When the elementary step Al(CH3CH(CH2)CH3)3Cl* → Al(CH3CH(CH2)CH3)2Cl* + CH3CH(CH2)CH3* over the Al-terminated (110) surface of Al3Ta is calculated with harmonic transition-state theory on r2SCAN+rVV10//rev-vdW-DF2 (remark: the same calculation in rev-vdW-DF2 missed its lab check on barriers; an earlier saddle may be higher; only an estimate, as no saddle converged; further bonds break past the saddle), the log10 of the forward rate constant in s⁻¹ at 200 °C is 7.1, the log10 of the forward rate constant in s⁻¹ at 300 °C is 8.1 and the log10 of the forward rate constant in s⁻¹ at 400 °C is 8.9.

When Ge substituting for Ru at the unstable stacking fault for 1/3[-12-10] slip on (10-10) in Ru (P63/mmc) is calculated with r2SCAN (remark: not checked against measurements), the segregation energy at the site closest to the fault plane (negative = bound) is -0.449 eV and the segregation energy at the lowest-energy site near the fault (negative = bound) is -0.730 eV.

We ran rev-vdW-DF2 on the (100) surface of RuAl (Pm-3m) (outer planes as cut: Al/Ru/Al/Ru at depths of 0.0/1.5/3.0/4.5 Å) (remark: not checked against measurements) and found that its work function φ is 3.35 eV.

We ran ωB97M-V//PBE0-D3(BJ) on the gas-phase reaction Rh(thd)(cod) → Rh(cod) + thd (cod: 1,5-cyclooctadiene, thd: 2,2,6,6-tetramethyl-3,5-heptanedionato) (remark: not checked against measurements) and found that its reaction enthalpy for bond cleavage at 298 K is 429.0 kJ mol⁻¹, its Gibbs free energy of reaction at 298 K and 1 bar is 356 kJ mol⁻¹, its Gibbs free energy of reaction at 500 K and 1 bar is 305 kJ mol⁻¹ and its Gibbs free energy of reaction at 700 K and 1 bar is 254 kJ mol⁻¹.

We ran r2SCAN+rVV10 on rock salt ZnO with uncompensated vacancies on 4.17% of the O sites (unstrained Zn48O46 supercell) and found that its volume/cation is 19.17 Å³.

When bis(acetylacetonato)dicarbonylruthenium adsorbed on amorphous SiO2 with 4.1 OH per nm² (1.45 nm² cell) is calculated with r2SCAN+rVV10 (remark: one patch of a glass that a learned potential made; the slab has a lower form), the change in the surface-normal dipole moment per cell on adsorption, positive if its positive end is on the vacuum side is 0.03 e Å, the ZPVE contribution to the adsorption energy is 0.06 eV and the molar entropy of adsorption (harmonic) at 250 °C and 1 bar is -242 J/(mol K).

We ran B3LYP-D4/C-PCM on the intermediate in the aqueous oxidation of the Si-C bond of Si(OSiH3)3-CH3 (a cluster model of a low-k organosilicate) by peracetic acid (3 further explicit waters, etchant at 1 mol/L, multistep oxidation; at this point: adduct) and found that its interatomic distance r(Si-C) for the bond to the departing group is 1.868 Å.

When a Si dangling bond (backed by one Ge, one O and one Si) near the interface of HfO2/SiO2 on Si0.75Ge0.25(001) strained to Si (0.6 Å into the Si0.75Ge0.25 from interface 1, the upper (001) face of Si0.75Ge0.25 against SiO2, total charge 0, reaction: Si• + H2S → Si-SH + H) is calculated with r2SCAN (remark: one path at one site in one model; the released atom ends up bonded, not free; more than one step, with one saddle converged; not checked against measurements), the forward energy barrier is 0.32 eV and the reverse activation energy is 0.32 eV.